Simulation summary

* silicon, substitutional S impurity neighboring an O interstitial, charge +1, spin 1/2, about C1 symmetry, nucleus: S with 3 Si at 2.26 to 2.36 Å, part of the defect, 2.93 Å from the atom with the most spin: HSE06 (remark: the isotropic part lacks core polarization) isotropic ³³S hyperfine coupling a 133 MHz, axial ³³S hyperfine coupling b (A∥ = a + 2b) 1.62 MHz
* gaseous Ga(tBu), name: (tert-butyl)gallium: B2GP-PLYP-D3(BJ)//ωB97X-D3(BJ) vertical ionization energy 7.13 eV
* wurtzite-phase ZnO(0001) hydroxylated to a coverage of 5.6 bridge-bonded OH per nm², reaction Hf(NMe2)4 → Hf(NMe2)3* + NMe2* (with further changes of bonds; Hf(NMe2)4 = tetrakis(dimethylamido)hafnium), 1.08 nm² surface unit cell, gas-phase pressure of 10 Pa: transition-state theory on rev-vdW-DF2//r²SCAN+rVV10 (remark: this method missed its lab check on sticking probabilities; crowded by its periodic images; the polar slab has an unscreened field; the saddle may be that of another motion; with estimated vibrations) log10 of the reaction probability per collision (250 °C) 0.0
* a-SiN:H with 20 at.% H (Si44N62H26 model), one Ne atom, most stable site in a single supercell, center 2.94 Å from the nearest unperturbed host atom, shortest guest–host distance d(Ne–H) = 2.94 Å: r²SCAN+rVV10 (remark: not checked against measurements; the glass is a bond-switching model) solution energy (from the free gas, negative if bound) -0.14 eV, zero-point correction to the solution energy 0.01 eV
* Si dangling bond (backed by three N) with P in place of the Si near the interface of Si3N4 on the polar faces of GaN, GaN(000-1)/a-Si3N4, N face, interface 2, distance 1.0 Å into a-Si3N4: HSE06 (remark: one site in one model) net spin moment (charge state -1) 1 μB, length of the P atom's shortest bond, to N (charge state -1) 1.709 Å, intrinsic atomic orbital (IAO) charge of the P atom (charge state -1) 0.64 e, largest Hirshfeld spin of one atom, on P (charge state -1) 0.59 μB
* amorphous InGaZnO4 of low density (5.53 g/cm³), In atom (with a share of the trapped electrons; neighbours O at 2.12, 2.26, 2.29 and 2.48 Å; nearest metal In at 2.89 Å; 1.85 Å from the defect) at an O vacancy (charge 0; the missing O was bonded to 2 In and 1 Ga; nearest metals In at 1.9 Å, In at 2.0 Å, Ga at 2.9 Å, Zn at 3.9 Å and Zn at 4.0 Å): r²SCAN (remark: such values missed their lab check, which had only other elements; a learned potential made the glass; the sign means little, as η is near 1) quadrupole coupling C_Q of ¹¹⁵In 314 MHz, field-gradient asymmetry η 0.92
* reaction Ru(PhEt)(chd)* + O* → Ru(chd)* + cyclo[C(CH2CH3)CH(O)CHCHCHCH]* on Ru(10-15), PhEt: ethylbenzene, chd: 1,3-cyclohexadiene: RPBE//rev-vdW-DF2 (remark: a bond is so stretched that an adsorbate may be little more than its pieces; the saddle is only one stage's, and another may be higher; the barrier may be far too high, as the path may not begin at the reactant's lowest pose; the path may not begin at the reactant's pose; DFT didn't follow the whole path) activation barrier from the separately adsorbed reactants 2.67 eV
* the gas-phase reaction SnH2(NMe2)2 → SnH2(NMe2) + NMe2: a collision-limit estimate on ωB97M(2)//PBE0-D3(BJ) (remark: not checked against measurements) log10 of an upper bound on the high-pressure rate constant in s⁻¹ (200 °C) -7.8, log10 of an upper bound on the high-pressure rate constant in s⁻¹ (300 °C) -2.9, log10 of an upper bound on the high-pressure rate constant in s⁻¹ (400 °C) 0.5